{"compound": "MnRh2Al3", "space_group": "P4/mmm", "method": "AM05", "formation energy per atom [eV/atom]": -0.80}